r2SCAN+rVV10 gives SiH$_2$ adsorbed on clean Si(100)-(2×2), primitive cell, buckled dimers (coverage 0.85 per nm², intact) (remark: this method missed its lab check) an E$_{ads}$ (negative for stable adsorption) of -3.75 eV.
r2SCAN+rVV10//rev-vdW-DF2 predicts that cyclo[CH2CH2CH2CHCH] adsorbed on Sc/Si-terminated ScSi(010) (axes c < a < b) (remark: the same calculation in rev-vdW-DF2 missed its lab check; the program warned about an electronic state) has an adsorption energy (negative values indicate binding) of -0.93 eV and a reaction energy of formation from gaseous CH$_4$ and gaseous H$_2$ of 4.50 eV.
HSE06-D3//r2SCAN+rVV10 gives AlCl₃ adsorbed on hydroxylated monoclinic HfO₂(1̄11), with 2.3 terminal OH, 2.3 bridging OH and 2.3 H₂O per nm² (coverage 0.76 × 10¹⁴ cm⁻², molecular state) (remark: not checked against measurements; counts from the monomer, though the vapour can be largely dimers; a bond of the surface opens) an E$_{ads}$ (negative for stable adsorption) of -3.21 eV.
rev-vdW-DF2//r2SCAN+rVV10 predicts that ZnMe2 adsorbed on hydroxylated wurtzite ZnO(10-10), with 3.0 terminal OH, 3.0 bridging OH and 3.0 H2O per nm² (coverage 0.75 per nm², intact) (remark: not checked against measurements) has an E$_{ads}$ (negative for stable adsorption) of -0.35 eV.
rev-vdW-DF2//r2SCAN+rVV10 predicts that NO adsorbed on bare amorphous InGaZnO4 (coverage 0.86 per nm², intact) (remark: not checked against measurements; one small patch, and a learned potential made the glass; a bond of the surface opens) has an E$_{ads}$ (negative for stable adsorption) of -0.30 eV.
rev-vdW-DF2 gives Ir(EtCp)(chd) adsorbed on Ir(111) precovered with 7.4 O per nm² (1.61 nm² cell, chd: 1,3-cyclohexadiene) (remark: this method missed its lab check on clean surfaces; includes a transfer of charge that depends on the cell, and is probably overstated; an adsorbed state may be short-lived) an adsorption energy (negative values indicate binding) of -1.19 eV.
rev-vdW-DF2 predicts that NHNH on Mo(321) (remark: this method missed its lab check) has an adsorption energy (negative values indicate binding) of -3.59 eV and a reaction energy of formation from gaseous NH$_3$ and gaseous H$_2$ of -0.34 eV.
ωB97M-V//r2SCAN+rVV10 predicts that Ge(100)-(2×1) with one Cl on each dimer atom and adsorbed SiCl$_4$ (coverage 0.78 per nm², intact) (remark: not checked against measurements) has an E$_{ads}$ (negative for stable adsorption) of -0.31 eV.
RPBE-D3//r2SCAN+rVV10 gives AlMe2Cl adsorbed on GaAs(100)-(2×2), ending in As-S pairs (coverage 0.78 per nm², intact) (remark: not checked against measurements; counts from the monomer, though the vapour can be largely dimers) an E$_{ads}$ (negative for stable adsorption) of -1.16 eV.
optB88-vdW//rev-vdW-DF2 gives CO$_2$ adsorbed on Rh(111) with an O precoverage of 6.0 nm⁻² (1.01 nm² cell) (remark: the same calculation in rev-vdW-DF2 missed its lab check on clean surfaces) an adsorption energy (negative values indicate binding) of -0.35 eV and a change in adsorption energy relative to the clean surface (positive = weaker binding) of -0.12 eV.
vdW-DF2 gives AlMe3 adsorbed on TiN(111), with a full layer of F in the places of the next N (coverage 1.08 per nm², intact) (remark: not checked against measurements; an idealized termination; counts from the monomer, though the vapour can be largely dimers) an E$_{ads}$ (negative for stable adsorption) of -0.48 eV.
r2SCAN+rVV10 in VASP gives CO$_2$ adsorbed on amorphous Al$_2$O$_3$ with 7.2 F per nm² (coverage 0.90 per nm², intact) (remark: not checked against measurements; one small patch, and a learned potential made the glass; the surface is metastable, as it has a lower form) an E$_{ads}$ (negative for stable adsorption) of -0.58 eV.
rev-vdW-DF2 predicts that SiH3CH3 adsorbed on Si-terminated ZrSi2(021) (axes c < a < b) (remark: this method missed its lab check) has an adsorption energy (negative values indicate binding) of -0.47 eV and a ΔE$_{form}$ with CH$_4$, SiH$_4$ and H$_2$ gases as the energy reference of -0.22 eV.
RPA@PBEsol//r2SCAN+rVV10 predicts that SiCl4 adsorbed on AlN(0001), with NH2 on three in four of the top Al atoms and NH3 on the rest (coverage 1.00 per nm², intact) (remark: not checked against measurements; the slab has an unscreened polarization field; at best metastable, as a reacted form is lower in r2SCAN+rVV10) has an E$_{ads}$ (negative for stable adsorption) of -0.26 eV.
rev-vdW-DF2//r2SCAN+rVV10 gives SiH$_4$(ads) on Si$_{0.5}$Ge$_{0.5}$(100)-(2×1)-H, with two H per dimer, one on each atom (coverage 0.82 per nm², intact) (remark: not checked against measurements; one random arrangement of the alloy) an E$_{ads}$ (negative for stable adsorption) of -0.20 eV.
r2SCAN+rVV10 gives 2,2,6,6-tetramethyl-3,5-heptanedione (enol) adsorbed on dried amorphous SiO2, with strained, exposed Si and 1.4 free OH per nm² (coverage 0.34 per nm², intact) (remark: this method missed its lab check; one small patch, and a learned potential made the glass; the surface is metastable, as it has a lower form) an E$_{ads}$ (negative for stable adsorption) of -1.94 eV.
RPBE-D3//r2SCAN+rVV10 gives pyridine adsorbed on fluorinated anatase TiO2(101), with 5.2 terminal F and 5.2 bridging F per nm² (coverage 0.86 per nm², intact) (remark: not checked against measurements) an E$_{ads}$ (negative for stable adsorption) of -0.66 eV.
r2SCAN+rVV10 gives PH$_3$ on clean Cu$_2$O(111) (coverage 0.81 per nm², intact) (remark: not checked against measurements; distant slab atoms move, so it may depend on the cell's size; the surface is metastable, as it has a lower form) an E$_{ads}$ (negative for stable adsorption) of -1.63 eV.
RPBE//rev-vdW-DF2 predicts that CH3F adsorbed on Si-terminated IrSi(011) (axes b < a < c) (remark: the same calculation in rev-vdW-DF2 missed its lab check) has an adsorption energy (negative values indicate binding) of 0.09 eV and a ΔE$_{form}$ with CH$_4$, HF and H$_2$ gases as the energy reference of 1.30 eV.
r2SCAN+rVV10 gives PH$_3$ adsorbed on the clean Cu(100) surface (coverage 0.99 per nm², intact) (remark: this method missed its lab check) an E$_{ads}$ (negative for stable adsorption) of -1.05 eV.
RPA@PBEsol//r2SCAN+rVV10 gives AlCl₃ on clean W(110) (coverage 0.88 × 10¹⁴ cm⁻², molecular state) (remark: not checked against measurements; the RPA's k-mesh may be too coarse; counts from the monomer, though the vapour can be largely dimers; at best metastable, as a reacted form is lower in r2SCAN+rVV10) an E$_{ads}$ (negative for stable adsorption) of -2.19 eV.
RPA@PBEsol//r2SCAN+rVV10 predicts that NH$_3$ adsorbed on the clean Al(111) surface (coverage 0.91 per nm², intact) (remark: not checked against measurements) has an E$_{ads}$ (negative for stable adsorption) of -0.62 eV.
vdW-DF2 predicts that HCOOH on Ru(0001)-(1×1)-H with H in fcc hollow sites (coverage 0.99 per nm², intact) (remark: not checked against measurements) has an E$_{ads}$ (negative for stable adsorption) of -0.23 eV.
rev-vdW-DF2 predicts that Ti(N(CH3)2)4 adsorbed on Si-terminated C54-TiSi2(111) (remark: this method missed its lab check) has an adsorption energy (negative values indicate binding) of -1.86 eV and a formation energy (reference phases: Ti(s), CH$_4$(g), NH$_3$(g), H$_2$(g)) of 3.95 eV.